First-principles data

Calculations on Rh_i in a-C:H with 36 at.% H (charge state 0, averaged over the lowest-energy site in each cell) with PBEsol on r2SCAN geometries (remark: not checked against measurements; the glass is a bond-switching model; the glass settled further in some cells) yield a solution energy (against bulk Rh) of 1.67 eV and a solution energy (against a free Rh atom) of -5.00 eV. Calculations on technetium at the titanium position (Tc_Ti) in rutile (titanium dioxide) (charge 0, spin 3/2, about D2h symmetry) with HSE06 yield a net spin on all the O atoms of 0.51 electrons, a net spin on all the Tc atoms of 2.34 electrons and a net spin on all the Ti atoms of 0.15 electrons.